Computed values

TiSiC2 (P3m1) by GGA-PBEsol (remark: without LO-TO splitting) → highest optical phonon frequency at Γ 721 cm^-1
full-Heusler Ni2SnTi, at 4 GPa by PET-OMAD-S (machine-learned potential) (remark: without LO-TO splitting) → highest optical phonon frequency at Γ 222 cm^-1